According to PBE, a slab model of the (10-10) surface of TaNb2N3 (~7 Å thick ({11-20} of the parent hexagonal lattice), outermost N replaced by P) has an electronic density of states near the Fermi level (within about 0.2 eV) of 0.676 states/eV per atom.
According to PBE, the hafnium monosilicide (11-20) surface (P63/mmc) (thickness t = 5.6 Å) has an electronic density of states near the Fermi level (within about 0.2 eV) of 1.061 states/eV per atom.
At the LDA (VWN) level, the PdAu3 (100) surface (I4/mmm) (thickness t = 4.1 Å) shows an electronic density of states near the Fermi level (within about 0.2 eV) of 0.500 states/eV per atom.
According to PBEsol, a slab model of the (001) surface of platinum diarsenide (ca. 11 Å thick, outermost arsenic exchanged for antimony) has an electronic density of states near the Fermi level (within about 0.2 eV) of 0.445 states/eV per atom.
At the PBE level, the ZrTa2C3 (10-10) surface (P-3m1) (thickness t = 8.4 Å) shows an electronic density of states near the Fermi level (within about 0.2 eV) of 0.333 states/eV per atom.
At the r2SCAN+rVV10 level, the (100) surface of tetragonal BaFe2As2 (I4/mmm) (7.8 Å film) (remark: doubtful) shows an electronic density of states near the Fermi level (within about 0.2 eV) of 0.848 states/eV per atom.
According to PBE, the WTaSi4 (100) surface (Cmmm) (thickness t = 9.2 Å) has an electronic density of states near the Fermi level (within about 0.2 eV) of 0.535 states/eV per atom.
According to PBEsol, the (111) surface of GdPt3 (Pm-3m) (11.8 Å film) has an electronic density of states near the Fermi level (within about 0.2 eV) of 0.885 states/eV per atom, a spin polarization near the Fermi level of 2.47 % and a largest atomic spin magnetic moment of 6.921 Bohr magnetons.
At the PBEsol level, the Ni3Ga4 (001) surface (C2/m) (thickness t = 4.6 Å) shows an electronic density of states near the Fermi level (within about 0.2 eV) of 0.560 states/eV per atom.
According to PBE, the RuCoSi2 (110) surface (P4/mmm) (thickness t = 8.2 Å) has an electronic density of states near the Fermi level (within about 0.2 eV) of 0.425 states/eV per atom.
At the PBE level, the (001) surface of Ag2CuAl2 (C2/m) (9.3 Å film) (remark: doubtful) shows an electronic density of states near the Fermi level (within about 0.2 eV) of 0.311 states/eV per atom.
At the WC level, HfCoNiSi2 (C2/m) shows an electronic density of states near the Fermi level (within about 0.2 eV) of 0.671 states/eV per atom.
According to r2SCAN, a (101) film of Th2Al (about 9 Å thick, with In for the outermost Al) has an electronic density of states near the Fermi level (within about 0.2 eV) of 1.069 states/eV per atom.
At the r2SCAN level, the Ru2PtNi (110) surface (P4mm) (thickness t = 7.6 Å) shows an electronic density of states near the Fermi level (within about 0.2 eV) of 1.280 states/eV per atom.
According to r2SCAN, the HfZr (11-20) surface (P-6m2) (thickness t = 7.9 Å) (remark: doubtful) has an electronic density of states near the Fermi level (within about 0.2 eV) of 0.685 states/eV per atom.
At the PBEsol level, a (10-10) film of TiReSi (about 8 Å thick (on the ordered crystal's own axes), with Co for the outermost Re) (remark: doubtful) shows an electronic density of states near the Fermi level (within about 0.2 eV) of 0.335 states/eV per atom.
At the r2SCAN level, the bcc indium metal (111) surface (thickness t = 5.5 Å) (remark: doubtful) shows an electronic density of states near the Fermi level (within about 0.2 eV) of 0.496 states/eV per atom.
According to PBE, the TiRh (11-20) surface (R-3m) (thickness t = 8.8 Å) has an electronic density of states near the Fermi level (within about 0.2 eV) of 1.068 states/eV per atom.
According to PBEsol, a (110) film of Hf2PtCu (about 9 Å thick, with Zn for the outermost Cu) has an electronic density of states near the Fermi level (within about 0.2 eV) of 0.971 states/eV per atom.
According to revPBE, the MoGeSi (110) surface (I4mm) (thickness t = 6.9 Å) has an electronic density of states near the Fermi level (within about 0.2 eV) of 0.677 states/eV per atom.
According to PBE, CaCd3 (Pm-3m) has an electronic density of states near the Fermi level (within about 0.2 eV) of 0.566 states/eV per atom.
According to WC, ThCr2Si2-type SrCo2P2 (I4/mmm) has an electronic density of states near the Fermi level (within about 0.2 eV) of 0.714 states/eV per atom, a spin polarization near the Fermi level of 28.82 % and a largest atomic spin magnetic moment of 0.315 Bohr magnetons.
At the PBEsol+D3(BJ) level, a slab model of the (001) surface of CaAg (around 14 Å in thickness) shows an electronic density of states near the Fermi level (within about 0.2 eV) of 0.623 states/eV per atom.
At the PBEsol level, the W3Mo (010) surface (Cmmm) (thickness t = 4.5 Å) shows an electronic density of states near the Fermi level (within about 0.2 eV) of 0.991 states/eV per atom.